single gas-phase pair of neutral Mn atoms, zero of energy at infinitely separated atoms, lowest electronic state obtained | scalar-relativistic LDA (remark: not checked against measurements) | pair interaction energy at an interatomic distance of 1.1 Å: 24.83 eV | pair interaction energy at an interatomic distance of 1.2 Å: 11.32 eV | pair interaction energy at an interatomic distance of 1.3 Å: 4.038 eV | pair interaction energy at an interatomic distance of 1.4 Å: 0.436 eV | pair interaction energy at an interatomic distance of 1.5 Å: -1.094 eV | pair interaction energy at an interatomic distance of 1.6 Å: -1.502 eV